Calculated properties

## WCo3Al2 [P4/mmm], (101) surface, 5.3 Å film
optB88-vdW results
WF: 4.0 eV

## Ti₄FeNi, (110) thin film, ~8 Å thick, outermost Fe replaced by Co
HSE06 results
WF: 4.1 eV